First-principles data

Q: What does r²SCAN + T-matrix and Boltzmann transport give for Sb on Al's site in α-Al2O3 (R-3c) (neutral, 1e20 defects/cm³, averaged over directions) (remark: this method missed its lab check; may not be converged in the phonon mesh)?
A: The lattice contribution to the thermal conductivity at 200 K is 41.9 W m⁻¹ K⁻¹, the lattice contribution to the thermal conductivity at 400 K is 20.3 W m⁻¹ K⁻¹ and the lattice contribution to the thermal conductivity at 600 K is 14.1 W m⁻¹ K⁻¹.

Q: What does r²SCAN + T-matrix and Boltzmann transport give for Y on C's site in C (Fd-3m) (charge -1, no free-carrier scattering, 1e20 defects/cm³) (remark: this method missed its lab check on dopants that give free carriers)?
A: The lattice contribution to the thermal conductivity at 200 K is 460 W m⁻¹ K⁻¹, the lattice contribution to the thermal conductivity at 400 K is 377 W m⁻¹ K⁻¹ and the lattice contribution to the thermal conductivity at 600 K is 351 W m⁻¹ K⁻¹.

Q: What does HSE06 (partly with r²SCAN force constants) + T-matrix and Boltzmann transport give for P on Ge's site in diamond-cubic Ge (Fd-3m) (charge +1, no free-carrier scattering, 1e20 defects/cm³) (remark: the same calculation in r2SCAN missed its lab check on dopants that give free carriers)?
A: The lattice contribution to the thermal conductivity at 200 K is 88.4 W m⁻¹ K⁻¹, the lattice contribution to the thermal conductivity at 400 K is 43.6 W m⁻¹ K⁻¹ and the lattice contribution to the thermal conductivity at 600 K is 28.7 W m⁻¹ K⁻¹.

Task: estimate the PBEsol (partly with r²SCAN force constants) + T-matrix and Boltzmann transport result for a Na dopant on a Si site (Na_Si) in zinc blende silicon carbide (neutral, 3 unpaired electrons, 1e20 defects/cm³) (remark: the same calculation in r2SCAN missed its lab check; leaves out scattering by the defect's spin or reorientation; may not be converged in the phonon mesh; the change in the bonds probably reaches beyond the atoms calculated; from a small supercell, whose images affect the defect strongly).
Answer: lattice contribution to the thermal conductivity at 200 K 292 W m⁻¹ K⁻¹, lattice contribution to the thermal conductivity at 400 K 157 W m⁻¹ K⁻¹ and lattice contribution to the thermal conductivity at 600 K 112 W m⁻¹ K⁻¹

Q: What does HSE06 (partly with r²SCAN force constants) + T-matrix and Boltzmann transport give for S on P's site in zinc-blende InP (F-43m) (charge +1, no free-carrier scattering, 1e20 defects/cm³) (remark: the same calculation in r2SCAN missed its lab check on dopants that give free carriers; the defect's scattering is probably a little low)?
A: The lattice contribution to the thermal conductivity at 200 K is 75.2 W m⁻¹ K⁻¹, the lattice contribution to the thermal conductivity at 400 K is 36.8 W m⁻¹ K⁻¹ and the lattice contribution to the thermal conductivity at 600 K is 23.2 W m⁻¹ K⁻¹.

Q: What does PBEsol (partly with r²SCAN force constants) + T-matrix and Boltzmann transport give for Mg on Ge's site in zinc-blende GeSi (F-43m) (ordered model, charge -2, no free-carrier scattering, 1e20 defects/cm³) (remark: the same calculation in r2SCAN missed its lab check on dopants that give free carriers; the change in the bonds probably reaches beyond the atoms calculated; the real, disordered material conducts heat much less well)?
A: The lattice contribution to the thermal conductivity at 200 K is 61.8 W m⁻¹ K⁻¹, the lattice contribution to the thermal conductivity at 400 K is 35.7 W m⁻¹ K⁻¹ and the lattice contribution to the thermal conductivity at 600 K is 26.2 W m⁻¹ K⁻¹.

Task: estimate the HSE06 (partly with r²SCAN force constants) + T-matrix and Boltzmann transport result for F on N's site in wurtzite InN (P63mc) (charge +2, no free-carrier scattering, 1e20 defects/cm³, averaged over directions) (remark: the same calculation in r2SCAN missed its lab check on dopants that give free carriers; the defect's scattering is probably a little low).
Answer: lattice contribution to the thermal conductivity at 200 K 82.7 W m⁻¹ K⁻¹, lattice contribution to the thermal conductivity at 400 K 44.9 W m⁻¹ K⁻¹ and lattice contribution to the thermal conductivity at 600 K 31.9 W m⁻¹ K⁻¹

Task: estimate the HSE06 (partly with r²SCAN force constants) + T-matrix and Boltzmann transport result for a vacant N lattice site in wurtzite gallium(III) nitride (charge +3, no free-carrier scattering, 1e20 defects/cm³, averaged over directions) (remark: the same calculation in r2SCAN missed its lab check on dopants that give free carriers; the defect's scattering is probably a little low; a lower structure may have been missed; this charge state may not be the stable one).
Answer: lattice contribution to the thermal conductivity at 200 K 136 W m⁻¹ K⁻¹, lattice contribution to the thermal conductivity at 400 K 77.0 W m⁻¹ K⁻¹ and lattice contribution to the thermal conductivity at 600 K 56.6 W m⁻¹ K⁻¹

Task: estimate the HSE06 (partly with r²SCAN force constants) + T-matrix and Boltzmann transport result for a Ca dopant on an In site (Ca_In) in indium gallium zinc oxide (ZnInGaO₄) (R3m, No. 160) (ordered model, charge -1, no free-carrier scattering, 1e20 defects/cm³, averaged over directions) (remark: the same calculation in r2SCAN missed its lab check on dopants that give free carriers; the defect's scattering is probably a little low; the real, disordered material conducts heat much less well).
Answer: lattice contribution to the thermal conductivity at 200 K 39.8 W m⁻¹ K⁻¹, lattice contribution to the thermal conductivity at 400 K 16.8 W m⁻¹ K⁻¹ and lattice contribution to the thermal conductivity at 600 K 10.7 W m⁻¹ K⁻¹

Q: What does PBEsol (partly with r²SCAN force constants) + T-matrix and Boltzmann transport give for a H dopant on a P site (H_P) in zinc blende gallium(III) phosphide (neutral, H relaxed off the site, like an interstitial beside a vacancy, 1e20 defects/cm³) (remark: the same calculation in r2SCAN missed its lab check)?
A: The lattice contribution to the thermal conductivity at 200 K is 42.5 W m⁻¹ K⁻¹, the lattice contribution to the thermal conductivity at 400 K is 24.3 W m⁻¹ K⁻¹ and the lattice contribution to the thermal conductivity at 600 K is 17.7 W m⁻¹ K⁻¹.

Task: estimate the HSE06 (partly with r²SCAN force constants) + T-matrix and Boltzmann transport result for Y on In's site in zinc-blende InAs (F-43m) (neutral, 1e20 defects/cm³) (remark: the same calculation in r2SCAN missed its lab check).
Answer: lattice contribution to the thermal conductivity at 200 K 21.2 W m⁻¹ K⁻¹, lattice contribution to the thermal conductivity at 400 K 11.8 W m⁻¹ K⁻¹ and lattice contribution to the thermal conductivity at 600 K 8.12 W m⁻¹ K⁻¹

Q: What does r²SCAN + T-matrix and Boltzmann transport give for a Ta dopant on a Ga site (Ta_Ga) in corundum-type gallia (charge +2, no free-carrier scattering, 1e20 defects/cm³, averaged over directions) (remark: this method missed its lab check on dopants that give free carriers; the defect's scattering is probably a little low)?
A: The lattice contribution to the thermal conductivity at 200 K is 20.1 W m⁻¹ K⁻¹, the lattice contribution to the thermal conductivity at 400 K is 9.98 W m⁻¹ K⁻¹ and the lattice contribution to the thermal conductivity at 600 K is 6.81 W m⁻¹ K⁻¹.